| formula | space group | case | functional | remark | result |
|---|---|---|---|---|---|
| Ge(100)-(2×1):H with one H per dimer atom | - | etch step (*Ge)2(*GeH)GeH + HF(g) + HF(g) → (*Ge)2(*GeH)GeF + HF(g) + H2(g) (HF replacing H, with a second HF as the proton's relay), A_cell = 1.28 nm² | HSE06-D3(BJ)//r2SCAN+rVV10 | not checked against measurements | total adsorption energy of the two co-adsorbed reactants (negative for exothermic adsorption) -0.51 eV; E(separated products) − E(separated reactants) -0.21 eV; reaction energy before product desorption (relative to isolated reactants) -0.78 eV; ΔE for desorbing both volatile reaction products 0.56 eV |
| monoclinic zirconia | - | nitrogen–tantalum complex (N(O)–Ta(Zr)), charge 0, at a 4-fold site of O, C1 symmetry, atom: the defect's N, with 1 Ta, 3 Zr and 3 O as neighbours | RPBE at r2SCAN's lattice | - | Einstein frequency along the stiffest axis (all other atoms fixed) 684 1/cm |
| the gas-phase reaction TaMeCl4 → TaCl4 + Me | - | - | r2SCAN-D4//PBE0-D3(BJ) | - | BDE_298 217.7 kJ mol⁻¹ |
| Si_Al substitutional defect at the Σ9 (221)[1-10] symmetric tilt GB in NiAl (CsCl type) | - | substitutional at an Al site 2.2 Å from the GB plane, one solute per 0.74 nm² | r2SCAN | not checked against measurements | segregation energy relative to a substitutional site in bulk NiAl (negative = favorable segregation) -0.15 eV |
| thermal ALD of TiSi on Si-terminated TiSi(210) (axes b < c < a) from TiCl4, then SiHCl3, then H2 | - | doses: 10 Pa for 2 s then 100 Pa for 10 s then 100 Pa for 10 s, with 5 s purges | a mean-field microkinetic model on rev-vdW-DF2 (worse than guessing on published processes) | this model missed its lab check; etching; that may be false, as this functional puts deposition too far uphill; the amount may depend on the film's assumed reach | net per-cycle Si growth at 400 °C -0.56 atoms/nm²; net per-cycle Ti growth at 400 °C -0.56 atoms/nm² |
| gaseous B(SH) | - | name: (sulfanyl)boron | CCSD(T)//ωB97X-D3(BJ) | not checked against measurements | vertical ionization potential 9.32 eV; ionization energy (adiabatic) 9.20 eV; EA_vert 0.10 eV; electron affinity E(optimized neutral) − E(optimized anion) 0.39 eV; anion vertical detachment energy 0.51 eV |
| the gas-phase dissociation AlMe2(NCO)⁻ → AlMe2⁻ + NCO | - | - | ωB97M-V//ωB97X-D3(BJ) | not checked against measurements | dissociation energy at 0 K 4.87 eV |
| gas-phase dissociation SiMe3(OPh) → SiMe3 + OPh | - | - | PBE0-D3(BJ)//ωB97X-D3(BJ) | not checked against measurements | bond dissociation energy at 0 K 4.10 eV |
| gas-phase dissociative ionization e⁻ + Te(SiMe3)2 → Te(SiMe3) + SiMe3⁺ + 2 e⁻ | - | - | PBE0-D3(BJ)//ωB97X-D3(BJ) | not checked against measurements | thermochemical threshold at 0 K 9.16 eV |
| polar Pca2₁ HfO2 containing Ca on 3.12% of cation sites together with compensating O-site vacancies on 1.56% of O sites | - | fully relaxed, one Hf31CaO63 SQS, uniform shift-across (SA) switching path through Pbcm, O passing through the cation planes | PBEsol | the same calculation in r2SCAN+rVV10 missed its lab check; real films switch at far lower fields | Ec (intrinsic, max. path slope, forward) 18.7 MV/cm; intrinsic coercive field from the maximum slope of the switching path, backward 18.6 MV/cm |
| 4H-SiC | P63mc | B on Si's site next to Cl on C's site, 4H polytype, charge +2, Cs symmetry | r2SCAN | - | average B–C bond length over 3 bonds to the defect B 1.645 Å; total magnetic moment (spin contribution) 0 μ_B |
| Ag at the Σ11 (113)[1-10] symmetric tilt grain boundary in fcc Ir | - | substituting for Ir, 8.16 solute atoms per nm² | r2SCAN | - | nearest-neighbour Ag–Ag spacing (minimum) 2.72 Å; nearest-neighbour Ag–Ir spacing (minimum) 2.75 Å; silver solute charge by Bader partitioning 0.19 e; expansion normal to the boundary relative to the clean boundary 0.12 Å |
| SiH2 adsorption complex on clean Mo(110) | - | associative (non-dissociative) adsorption at 0.89 nm⁻² | RPBE | the same calculation in r2SCAN+rVV10 missed its lab check; at best metastable, as a reacted form is lower in r2SCAN+rVV10 | adsorbate binding energy Eb (more negative = stronger binding) -3.92 eV |
| gas-phase reaction GeMe3(OCH2CF3) → GeMe3 + OCH2CF3 | - | - | a collision-limit estimate on r2SCAN-D4//PBE0-D3(BJ) | not checked against measurements | upper-bound log10 k(p→∞) at 200 °C, with k in s⁻¹ -22.3; upper-bound log10 k(p→∞) at 300 °C, with k in s⁻¹ -15.0; upper-bound log10 k(p→∞) at 400 °C, with k in s⁻¹ -9.8 |
| melt-quenched amorphous InGaZnO4 (quench rate 3 K/ps) | - | O atom (bonded to 1 In and 2 Ga; to 1 In, 2 Ga and 1 Zn without the defect; 3.84 Å from the defect) at interstitial H (charge -1; as a hydroxyl; nearest metals Ga at 2.4 Å, In at 2.6 Å, Ga at 2.7 Å, Ga at 2.9 Å and Zn at 3.1 Å) | HSE06 on r2SCAN geometries | such values missed their lab check; a learned potential made the glass; metals trap two of the electrons, and in HSE06 such forms are almost never as stable as charge +1; the sign means little, as η is near 1 | ¹⁷O C_Q 5.01 MHz |
| amorphous multicomponent oxide with In, Ga and Zn cations in a mole ratio of 2:2:1 | - | In atom (bonded to 6 O at 2.16 to 2.30 Å), melt-quench model no. 5, without defects | r2SCAN | such values missed their lab check, which had only other elements; a learned potential made the glass | ¹¹⁵In NQCC (C_Q) -133 MHz; quadrupolar asymmetry parameter ηQ 0.64 |
| gaseous Te(NH2) | - | name: amidotellurium | PBE0-D3(BJ)//ωB97X-D3(BJ) | not checked against measurements; a ground state's spin is unsure | ionization energy (adiabatic) 8.11 eV |
| ZnO (P63mc) with Sc on 2.78% of the Zn sites (1.2×10²¹ cm⁻³) | - | periodic array of neutral dopants, at the undoped r2SCAN lattice, no spin-orbit coupling | LAK on r2SCAN geometries | not checked against measurements | scattering potential of the dopant for conduction electrons (product of cell volume and r.m.s. matrix element, wave vector change 0.60 Å⁻¹, 1.05 eV from the band edge) 19 eV Å³ |
| bare α-Al2O3 (0001) substrate | - | surface Al atom (bonded to 3 O, and to O of the adsorbate; 0.4 Å above the adsorbate-free surface's top heavy atom) beside reacted hexafluoroacetylacetone (enol) (split into C5HF6O2 (on Al) and H (on O)), adsorbed at an areal density of 0.73/nm² | r2SCAN ΔSCF on r2SCAN+rVV10 geometries | its lab check passed, but had no case like this; its calibration, in a metal, may not carry over; other products may be lower | Al 2p3/2 binding energy (referenced to the vacuum level of the adsorbate-free surface, calibrated to one measured line) 79.45 eV |
| alpha-quartz silica | - | substitutional nitrogen on the oxygen site (N(O)), charge +1, spin 1, about C1 symmetry, nucleus: N with 2 Si at 1.80 to 1.81 Å, part of the defect and with the most spin | PBEsol on HSE06 geometries | HSE06, which gave the structure, may spread the hole too far | ¹⁴N Fermi contact hyperfine constant 19.8 MHz; ¹⁴N anisotropic hyperfine constant b (A∥ = a + 2b) -19.2 MHz; ¹⁴N nuclear quadrupole coupling constant -3.64 MHz; spin density integrated over the atom's Voronoi cell 1.576 electrons |
| isolated neutral Ni–Sr atom pair | - | unrestricted formalism, lowest electronic state obtained | scalar-relativistic r2SCAN | - | total spin squared ⟨S²⟩ at an interatomic distance of 2 Å 0.00 |
| halite-structured GaN with a cation-site Mg occupancy of 6.25% and compensating nitrogen vacancies making up 2.08% of the N sublattice | - | stress-free, Ga45Mg3N47 SQS supercell, one configuration | HSE06 on r2SCAN+rVV10 geometries | the same calculation in r2SCAN+rVV10 missed its lab check | relative energy with respect to the wurtzite phase 799.0 meV per formula unit |
| silicon | - | substitutional magnesium dopant (Mg(Si)), charge 0, spin 1, about C3v symmetry, nucleus: Mg with 4 Si at 2.49 to 2.61 Å, part of the defect, 2.58 Å from the atom with the most spin | r2SCAN on HSE06 geometries | the isotropic part lacks core polarization | isotropic HFCC of magnesium-25 0.27 MHz; anisotropic ²⁵Mg hyperfine coupling constant b (A∥ = a + 2b) 1.43 MHz |
| ruthenium aluminide | Pm-3m | substitutional Pd on the Al sublattice at an anti-phase boundary on (112), displacement vector 1/2[11-1], after lateral displacement from the ideal structure | RPBE on r2SCAN geometries | not checked against measurements; may be too low, as whole planes slid | E_seg at the site nearest the fault plane, negative for binding -1.030 eV |